Simulation summary

1. TaWIrPt₅ (Amm2): DFT-LDA electronic density of states near the Fermi level (within about 0.2 eV) 0.660 states/eV per atom
2. Ti₄RuZn (P4/mmm): WC electronic density of states near the Fermi level (within about 0.2 eV) 0.726 states/eV per atom
3. Fe₆InGe (P4/mmm): r²SCAN electronic density of states near the Fermi level (within about 0.2 eV) 0.474 states/eV per atom, degree of spin polarisation around EF -8.92 %, maximum atom-resolved spin moment 2.735 Bohr magnetons
4. Pd₂Ni₃In₂ (C2/m), +1.5% shear strain between [100] and [010]: vdW-DF-cx electronic density of states near the Fermi level (within about 0.2 eV) 0.718 states/eV per atom
5. HfZrVTe₆ (R3): MGGAC electronic density of states near the Fermi level (within about 0.2 eV) 0.493 states/eV per atom, degree of spin polarisation around EF 60.76 %, maximum atom-resolved spin moment 2.030 Bohr magnetons
6. L12 Fe₃Pt, +1% biaxial strain in the (111) plane: r2SCAN+SOC electronic density of states near the Fermi level (within about 0.2 eV) 0.752 states/eV per atom, maximum atom-resolved spin moment 3.041 Bohr magnetons, magnitude of the largest atomic orbital magnetic moment 0.083 Bohr magnetons; vs measured: unstrained Fe3Pt (ordered fcc, Pm-3m): ordered moment = 2.7 μB (for Fe)
7. Ta₃Cu₅ (P4/mmm), +2.4% biaxial strain in the (001) plane, other dimensions held: optB88-vdW electronic density of states near the Fermi level (within about 0.2 eV) 0.903 states/eV per atom
8. TiNb4C4 (I4/m): HSE03 electronic density of states near the Fermi level (within about 0.2 eV) 0.385 states/eV per atom
9. Co2NiCuAl4 (Pmm2): HSE electronic density of states near the Fermi level (within about 0.2 eV) 0.170 states/eV per atom, isotropic shear modulus μ (Hill approximation) 105.8 GPa, modulus of elasticity (Hill average) 263.5 GPa, Poisson's ratio (Hill) 0.246, polycrystalline P-wave velocity 7.140 km/s, vt (polycrystal) 4.146 km/s
10. WCu3 (Fm-3m): r²SCAN electronic density of states near the Fermi level (within about 0.2 eV) 0.571 states/eV per atom, mean Fermi speed 3.594 10⁵ m/s
11. Hg₂Li₂SrP₂ (R-3m): rMS-RPBEl electronic density of states near the Fermi level (within about 0.2 eV) 0.566 states/eV per atom
12. In5PAs4 (R-3m): HSE (remark: doubtful) electronic density of states near the Fermi level (within about 0.2 eV) 0.381 states/eV per atom